First-principles data

- MgBe2ZnS4 (P-42m): rSCAN atomic volume 17.5 Å^3/atom
- In2Ga3P2As3 (Imm2): MACE-MPA-0 (machine-learned potential) enthalpy of formation -0.30 eV per atom
- Al2TeSe4 (I4/m): DD-r2SCANH computed bandgap 2.34 eV
- RuCoNi2Si8 (P4/mmm): HSE06 hybrid DFT bulk modulus B_0 189 GPa
- Ti4RhCu (P4/mmm): PET-OMat-S (machine-learned potential) second-order elastic constant C44 87.24 GPa, Poisson's ratio (Hill) 0.306, polycrystalline longitudinal elastic wave velocity v_l 5.818 km/s, transverse elastic wave velocity in the polycrystal 3.073 km/s, Debye temperature Θ_D from the average sound velocity 410.3 K
- NiAl3 (Cmcm): r2SCAN meta-GGA a-axis length 3.637 angstrom, b lattice parameter 8.556 angstrom, unit-cell edge length c 7.418 angstrom, crystallographic density D_x 4.018 g/cm^3, mean NN distance 2.446 angstrom [lab value: NiAl3 (ε, Pnma): density 3.95 g/cm³]
- ScIn2AuO6 (P-1): r2SCAN meta-GGA ε(0) 18.6
- Cs2Rb3LiF6 (C2): HSE06+BSE binding energy of the lowest zero-momentum exciton 1.443 eV, energy of the lowest optically active exciton 5.330 eV, n(589 nm) with excitonic effects 1.501
- Hf2TaNbC4 (Cmmm): PET-OMat-S (machine-learned potential) bulk modulus B_0 264 GPa
- Ba2AgAuO4 (C2/m), on the lattice of Sr2AgAuO4: DFT (PBEsol) computed minimum direct band gap 1.381 eV
- In3Al2P3As2 (R3m): r2SCAN-L hole effective mass (harmonic mean over directions) 0.229 m₀
- InAlTe3 (P21/m): SOGGA m_e* 0.42 m₀